Simulation summary

crystal  space group  functional  result
InY$_3$Se$_6$  Cmc2$_1$, no. 36  r²SCAN+rVV10  density 5.34 g/cm³; energy above competing phases 17 meV/atom; cohesive energy 4.98 eV/atom
Ti$_2$ZrC  Cmmm, no. 65  r2SCAN  density 5.18 g/cm³; energy above competing phases 83 meV/atom; cohesive energy 6.15 eV/atom; states at Fermi level 0.78 per eV per atom